According to HSE06 on r2SCAN+rVV10 geometries, t-phase ZrO2 (P42/nmc) with 6.25% Ga (cation-site basis) and 1.56% compensating O vacancies (O-site basis) (coherent with the (111) plane of the polar phase at -3% biaxial strain, in its own most stable orientation, one SQS supercell (Zr30Ga2O63)) (remark: not checked against measurements; the tetragonal cell is distorted, and is tetragonal only on average) has a calculated band-gap energy (counting any defect levels) of 5.4 eV.

At the r2SCAN+rVV10 level, anatase-phase TiO2 in which 2 Zn and 4 Ta replace Ti atoms in a cell of 12 formula units (minimum-energy configuration among those examined, no residual stress, sp. gr. P-1) (remark: not checked against measurements) shows a calculated band-gap energy of 3.0 eV.

At the HSE06 on r2SCAN+rVV10 geometries level, cation-deficient wurtzite AlN with 6.25% of cation sites vacant to compensate Zr on 18.8% of cation sites (unstressed, one Al36Zr9N48 SQS, uniform polarity inversion across the flat-layer hexagonal state) shows a calculated band-gap energy (at the transition state) of 2.9 eV.

According to HSE06 on r2SCAN+rVV10 geometries, Gd-substituted wurtzite AlN (16.7% cation-site substitution) ((0001) film, εxx = εyy = +1%, single SQS cell (Al40Gd8N48), lowest unconstrained switching pathway found, 48 f.u. switched) (remark: 4f levels left out) has a calculated band-gap energy (at the transition state) of 4.0 eV.

At the HSE06 on r2SCAN+rVV10 geometries level, B-doped rutile TiO2 with 2 B replacing Ti and 1 O vacancy per 8 formula units (most stable configuration found, fully relaxed cell, P1 symmetry) (remark: not checked against measurements; the rutile cell is probably only metastable) shows a calculated band-gap energy of 4.0 eV.

At the HSE06 on r2SCAN+rVV10 geometries level, wurtzite-structure GaN containing 25 at.% magnesium and 25 at.% hafnium relative to total cations (relaxed lattice parameters and positions (zero stress), one Ga24Mg12Hf12N48 SQS, no configurational averaging) (remark: this method missed its lab check) shows a calculated band-gap energy (counting any defect levels) of 2.9 eV.

According to HSE06 on r2SCAN+rVV10 geometries, monoclinic (P21/c) Hf0.5Zr0.5O2 with Ce on 6.25% of the cation sites (clamped to the polar phase's (111) plane at +1% biaxial strain, in its own lowest orientation, one quasi-random Hf15Zr15Ce2O64 cell) (remark: not checked against measurements) has a calculated band-gap energy (counting any defect levels) of 4.3 eV.

At the r2SCAN meta-GGA level, Lu-substituted wurtzite Al0.75Sc0.25N (12.5% cation-site substitution) (relaxed lattice parameters and positions (zero stress), one Al30Sc12Lu6N48 SQS, no configurational averaging) (remark: the same calculation in HSE06 missed its lab check) shows a calculated band-gap energy (counting any defect levels) of 3.7 eV.

According to r2SCAN meta-GGA, Y-substituted wurtzite GaN (33.3% cation-site substitution) (film orientation (0001), -2% biaxial strain, Ga32Y16N48 simulation cell, one quasi-random structure) (remark: the same calculation in HSE06 missed its lab check) has a calculated band-gap energy (counting any defect levels) of 2.3 eV.

According to HSE06 on r2SCAN+rVV10 geometries, polar orthorhombic (Pca21) HfO2 with Er on 6.25% of the cation sites and compensating vacancies on 1.56% of the O sites (relaxed lattice parameters and positions (zero stress), one Hf30Er2O63 SQS, no configurational averaging) (remark: not checked against measurements; 4f levels left out) has a calculated band-gap energy (counting any defect levels) of 4.9 eV.

At the HSE06 on r2SCAN+rVV10 geometries level, zinc blende GaN with Zn on 33.3% of the cation sites and Ta on 16.7% of the cation sites (stress-free, one quasi-random Ga24Zn16Ta8N48 cell) (remark: this method missed its lab check) shows a calculated band-gap energy (counting any defect levels) of 1.7 eV.

According to DFT (PBEsol), wurtzite Al0.67Sc0.33N with Ge on 18.8% of the cation sites and compensating vacancies on 6.25% of the cation sites (stress-free, one quasi-random Al20Sc16Ge9N48 cell) (remark: the same calculation in HSE06 missed its lab check) has a calculated band-gap energy (counting any defect levels) of 2.1 eV.

According to DD-PBE0 on r2SCAN+rVV10 geometries, (La, Al) co-substituted perovskite SrTiO3 (1 La on Sr sites and 1 Al on Ti sites per 4 formula units) (most stable configuration found, (111)-oriented film, 0% in-plane biaxial strain, P1 symmetry) (remark: not checked against measurements; for one orientation of the dopants) has a calculated band-gap energy of 3.6 eV.

According to HSE06 on r2SCAN+rVV10 geometries, a stack of MoS2, MoS2 and WS2 (bottom to top) in AbA BcB AbA stacking (sites labeled bottom to top, uppercase for anions and lowercase for cations, strained to the same lattice parameter) (remark: not checked against measurements) has a calculated band-gap energy of 1.5 eV.

According to HSE06 hybrid DFT, Sr-doped m-HfO2 (P21/c), 9.38 cat% Sr, with 4.69% compensating O vacancies (relaxed lattice parameters and positions (zero stress), one Hf29Sr3O61 SQS, no configurational averaging) (remark: not checked against measurements) has a calculated band-gap energy (counting any defect levels) of 5.3 eV.

According to HSE06 on r2SCAN+rVV10 geometries, Y-substituted wurtzite GaN (16.7% cation-site substitution) (film orientation (0001), 0% biaxial strain, Ga40Y8N48 simulation cell, one quasi-random structure) (remark: this method missed its lab check) has a calculated band-gap energy (counting any defect levels) of 3.2 eV.

At the HSE06 on r2SCAN+rVV10 geometries level, m-Hf0.5Zr0.5O2 (space group P21/c) with substitutional Al at 3.12% of cation sites and F at 1.56% of anion sites (relaxed lattice parameters and positions (zero stress), one Zr16Hf15AlO63F SQS, no configurational averaging) (remark: not checked against measurements) shows a calculated band-gap energy (counting any defect levels) of 5.4 eV.

At the HSE06 on r2SCAN+rVV10 geometries level, non-polar orthorhombic (Pbcn) Hf0.5Zr0.5O2 (clamped to the polar phase's (001) plane at -1% biaxial strain, in its own lowest orientation, one quasi-random Hf16Zr16O64 cell) (remark: not checked against measurements) shows a calculated band-gap energy of 6.3 eV.

According to HSE06 hybrid DFT, Ti-doped t-ZrO2 (P42/nmc, 37.5% Ti on cation sites) (relaxed lattice parameters and positions (zero stress), one Zr20Ti12O64 SQS, no configurational averaging) (remark: not checked against measurements; the tetragonal cell is distorted, and is tetragonal only on average) has a calculated band-gap energy (counting any defect levels) of 4.7 eV.

At the HSE06 on r2SCAN+rVV10 geometries level, wurtzite-structure GaN containing 16.7 at.% magnesium and 16.7 at.% zirconium relative to total cations (film orientation (0001), -2% biaxial strain, Ga32Mg8Zr8N48 simulation cell, one quasi-random structure) (remark: this method missed its lab check) shows a calculated band-gap energy (counting any defect levels) of 3.0 eV.

According to HSE06 on r2SCAN+rVV10 geometries, layered h-GaN (constrained flat) doped with 2.08 cat.% Zn and with O on 2.08% of the anion sites (relaxed lattice parameters and positions (zero stress), one Ga47ZnN47O SQS, no configurational averaging) (remark: this method missed its lab check) has a calculated band-gap energy (counting any defect levels) of 2.7 eV.

According to DD-PBE0 on r2SCAN+rVV10 geometries, a (001)-oriented rock-salt SrO/BaO superlattice (alternating 2 and 2 cation layers, stress-free, space group P4/nmm) (remark: not checked against measurements) has a calculated band-gap energy of 4.2 eV.

At the DFT-LDA level, wurtzite-structure Al0.75Sc0.25N containing 2.08 at.% calcium and 2.08 at.% zirconium relative to total cations (relaxed lattice parameters and positions (zero stress), one Al34Sc12ZrCaN48 SQS, no configurational averaging) (remark: the same calculation in HSE06 missed its lab check) shows a calculated band-gap energy (counting any defect levels) of 3.3 eV.

At the r2SCAN+rVV10 level, wurtzite AlP, 180° domain wall, (10-10) wall plane (m-plane IDB*, +3% basal-plane biaxial strain) (remark: not checked against measurements; small changes of the gap are unreliable) shows a calculated band-gap energy (of a single domain, on the supercell's k-mesh) of 2.0 eV, a calculated band-gap energy (with the walls, on the supercell's k-mesh) of 1.9 eV, a VBM shift relative to a single domain of 0.07 eV and a conduction-band edge shift relative to a single domain of -0.02 eV.